Within r2SCAN meta-GGA, Mo substituting for Hf (site 1 of 2) in Hf2CSe (R3m) (1 in 14) is found to have a unit cell dimension a of 3.417 Å, a lattice parameter c of 18.77 Å, an average bond length at the dopant site (3 nearest neighbors) of 2.194 Å and a lattice volume change on a per-atom basis of 0.011 %. Sr7CaRu4Ga4 (R3m) was studied in PET-OMAD-S (machine-learned potential), where its single-crystal elastic constant C44 equals 17.83 GPa, its ω_max(Γ) of the simulation cell equals 255.0 cm⁻¹, its ΔE_mix vs. R3m Sr2RuGa and R3m Ca2RuGa equals -7.443 meV per atom, its ν_VRH equals 0.303, its polycrystalline longitudinal elastic wave velocity vl equals 3.854 km s⁻¹ and its transverse wave speed cT in a polycrystalline solid equals 2.048 km s⁻¹.